First-principles data

- SrZrC4 in C2/m: GGA-PBEsol average distance from the Sr site to its 10 nearest neighbors 2.789 Å